reaction (Cp)* → cyclo[CCHCHCHCH]* + H* on Ni/Si-terminated NiSi(010) (axes b < a < c) / rev-vdW-DF2 (remark: this method missed its lab check; a much lower path may exist) / energy barrier for the surface reaction from the adsorbed initial state 1.56 eV
the reaction CHCN* → CH* + CN* on Si-terminated CoSi2(111) / optB88-vdW//rev-vdW-DF2 (remark: the same calculation in rev-vdW-DF2 missed its lab check) / energy barrier for the surface reaction from the adsorbed initial state 1.35 eV
the reaction SiH3SiHSiH3* → SiH3SiH* + SiH3* on Si-terminated IrSi(011) (axes b < a < c) / r²SCAN+rVV10//rev-vdW-DF2 (remark: the same calculation in rev-vdW-DF2 missed its lab check; an adsorbate has partly split) / energy barrier for the surface reaction from the adsorbed initial state 0.32 eV
loss of one I atom from adsorbed SiH3I to the surface, forming SiH3* and I*, on Si-terminated Mo3Si(110) / optB88-vdW//rev-vdW-DF2 (remark: the same calculation in rev-vdW-DF2 missed its lab check; it probably has a faster way to split) / energy barrier for the surface reaction from the adsorbed initial state 0.06 eV / transition-state energy relative to the gas-phase reactant -1.52 eV
surface reaction TaI2(a) → TaI(a) + I(a) on the N termination of ε-TaN(10-11) / optB88-vdW//rev-vdW-DF2 (remark: the same calculation in rev-vdW-DF2 missed its lab check) / energy barrier for the surface reaction from the adsorbed initial state 0.05 eV
reaction RuO(Cp)* → RuO* + (Cp)* on Ru(10-11) / optB88-vdW//rev-vdW-DF2 (remark: the same calculation in rev-vdW-DF2 missed its lab check; DFT didn't follow the whole path) / energy barrier for the surface reaction from the adsorbed initial state 0.71 eV
reaction cyclo[CCHCHCHCH]* → cyclo[CCCHCHCH]* + H* on Al/Sc-terminated Al3Sc(111) precovered with 13.8 Al per nm², supercell area of 1.16 nm² / r²SCAN+rVV10//rev-vdW-DF2 (remark: the same calculation in rev-vdW-DF2 missed its lab check on clean surfaces' barriers) / energy barrier for the surface reaction from the adsorbed initial state 1.04 eV / coverage-induced shift of the transition-state energy from its clean-surface value, both relative to the gas phase 0.41 eV
carbon-depositing step CCO* → CO* + C* on the (211) face of rhodium / RPBE//rev-vdW-DF2 / energy barrier for the surface reaction from the adsorbed initial state 0.44 eV
elementary step SiH2Br2* + * → SiHBr2* + H* on Mo(321) / optB88-vdW//rev-vdW-DF2 (remark: the same calculation in rev-vdW-DF2 missed its lab check; the path may rise further; it probably has a faster way to split; only an estimate, as no saddle converged; a reactant or product has no intact minimum) / energy barrier for the surface reaction from the adsorbed initial state 0.29 eV / transition-state energy relative to the gas-phase reactant -0.77 eV
F loss from adsorbed Mo(NH3)F2 to give Mo(NH3)F* and F* on β-Mo2N(001) with Mo/N termination / RPBE//rev-vdW-DF2 / energy barrier for the surface reaction from the adsorbed initial state 0.85 eV
dissociation step *CNH → *NH + *C on the Si-terminated (110) facet of Mo5Si3 / r²SCAN+rVV10//rev-vdW-DF2 (remark: the same calculation in rev-vdW-DF2 missed its lab check) / energy barrier for the surface reaction from the adsorbed initial state 1.39 eV
the reaction CH3NH* → CH3N* + H* on Si-terminated C49-TiSi2(021) (axes a < c < b) / optB88-vdW//rev-vdW-DF2 (remark: the same calculation in rev-vdW-DF2 missed its lab check) / energy barrier for the surface reaction from the adsorbed initial state 1.12 eV
dissociation of adsorbed CuH into adsorbed Cu and H on Al-terminated θ-CuAl2(001) / RPBE//rev-vdW-DF2 (remark: the surface itself rearranges) / energy barrier for the surface reaction from the adsorbed initial state 0.48 eV
reaction Co(cyclo[CCHCHCHCH])(Cp)* → Co(Cp)* + cyclo[CCHCHCHCH]* on Co/Si-terminated CoSi(100) / r²SCAN+rVV10//rev-vdW-DF2 (remark: the same calculation in rev-vdW-DF2 missed its lab check; the energy of spin polarization is rev-vdW-DF2's; the slab's lower magnetic state isn't used) / energy barrier for the surface reaction from the adsorbed initial state 0.98 eV
reaction chd* → cyclo[CH2CHCHCHCHCH]* + H* on Si-terminated hexagonal MoSi2(10-11), chd: 1,3-cyclohexadiene / RPBE//rev-vdW-DF2 / energy barrier for the surface reaction from the adsorbed initial state 1.35 eV / transition-state energy relative to the gas-phase reactant 0.94 eV
the reaction NH* → H* + N* on Al-terminated RuAl(100) / rev-vdW-DF2 (remark: this method missed its lab check) / energy barrier for the surface reaction from the adsorbed initial state 1.58 eV
cleavage of one Al–I bond in adsorbed Al(CH3CH(CH3)O)I2 to give adsorbed Al(CH3CH(CH3)O)I and I on Al-terminated Al3Ti(110) / RPBE//rev-vdW-DF2 / energy barrier for the surface reaction from the adsorbed initial state 0.10 eV / transition-state energy relative to the gas-phase reactant -1.44 eV
elementary step CH3N(C)CHCH(O)N(CH)CH3* + * → CH3N(C)CH(O)CHN(C)CH3* + H* on Co(0001) / rev-vdW-DF2 (remark: this method missed its lab check) / energy barrier for the surface reaction from the adsorbed initial state 0.16 eV
SiCl4* dissociation to SiCl3* + Cl* on Si-terminated PtSi(011) (cell axes ordered b < a < c) / r²SCAN+rVV10//rev-vdW-DF2 (remark: the same calculation in rev-vdW-DF2 missed its lab check) / energy barrier for the surface reaction from the adsorbed initial state 0.56 eV / transition-state energy relative to the gas-phase reactant 0.12 eV
reaction Ni(iPr-dad)2* → Ni(CH3CH(CH2)NCHCHNCH(CH3)CH3)(iPr-dad)* + H* on Ni-terminated δ-Ni2Si(100) (axes b < a < c), iPr-dad: 1,4-diisopropyl-1,4-diazabutadiene / rev-vdW-DF2 (remark: this method missed its lab check; the barrier may be too low, as DFT didn't follow the whole path) / energy barrier for the surface reaction from the adsorbed initial state 0.95 eV / transition-state energy relative to the gas-phase reactant -1.22 eV
reaction Al(acac)* → Al* + acac* on Al/Co-terminated CoAl(110), acac: acetylacetonate / rev-vdW-DF2 (remark: this method missed its lab check) / energy barrier for the surface reaction from the adsorbed initial state 1.79 eV
loss of one I atom from adsorbed SiFI2 to the surface, forming SiFI* and I*, on Si-terminated TaSi2(10-12) / optB88-vdW//rev-vdW-DF2 (remark: the same calculation in rev-vdW-DF2 missed its lab check) / energy barrier for the surface reaction from the adsorbed initial state 0.11 eV
the reaction Ir(cyclo[C(CHCH3)CHCHCHCH])* → Ir* + cyclo[C(CHCH3)CHCHCHCH]* on Ir(111) precovered with 5.8 O per nm², 1.03 nm² cell / RPBE//rev-vdW-DF2 (remark: the path may rise further; only an estimate, as no saddle converged) / energy barrier for the surface reaction from the adsorbed initial state 2.30 eV / activation barrier for the back reaction starting from separately adsorbed products 1.88 eV
decomposition of adsorbed Al(CH2CHCH2)(CH3) to adsorbed Al(CH3) and adsorbed CH2CHCH2 on Al/Ir-terminated IrAl(110) / RPBE//rev-vdW-DF2 / energy barrier for the surface reaction from the adsorbed initial state 0.29 eV